formula  system  theory  remark  0 K dissociation energy [eV]
gas-phase dissociation of the loosely bound AuCl(N2)⁻ complex into Au(N2)⁻ and Cl  -  ωB97M-V//ωB97X-D3(BJ)  not checked against measurements; unsure, as CCSD(T) disagrees  3.13
gas-phase dissociation HfCl3(NHtBu)⁻ → HfCl3 + NHtBu⁻  -  ωB97M-V//ωB97X-D3(BJ)  not checked against measurements  4.44
O⁻ + Ir(O)H dissociation channel of isolated IrO2H⁻  -  ωB97M-V//ωB97X-D3(BJ)  not checked against measurements; unsure, as CCSD(T) disagrees  6.21
the gas-phase dissociation Sc(SiMe3)Cl2⁻ → ScCl2 + SiMe3⁻  -  ωB97M-V//ωB97X-D3(BJ)  not checked against measurements  3.10
the gas-phase dissociation Si2HCl5⁻ → SiCl3SiHCl + Cl⁻  parent molecule: pentachlorodisilane  ωB97M-V//ωB97X-D3(BJ)  not checked against measurements  2.11
MgBr(OH)⁻(g) → MgBr⁻(g) + OH(g)  -  ωB97M-V//ωB97X-D3(BJ)  not checked against measurements  3.55
HfCl(NH2)⁺ formation from gaseous HfCl2(NH2)⁺ by neutral loss of Cl  -  ωB97M-V//ωB97X-D3(BJ)  not checked against measurements  5.04
gas-phase dissociation WCp2⁺ → WCp + Cp⁺  -  ωB97M-V//ωB97X-D3(BJ)  not checked against measurements; a ground state's spin is unsure; a structure keeps a stray imaginary mode  8.64